DFT results

compound  space group  case  method  lowest direct QP gap from one-shot GW starting from r2SCAN [eV]  ΔE$_g$ (direct minus fundamental, G0W0 from r²SCAN) [eV]
AcMoBO6  P21  start: r²SCAN  G₀W₀@r2SCAN  6.51  0.30
LuHfNbO6  P312  -  G₀W₀@r2SCAN  5.61  0.11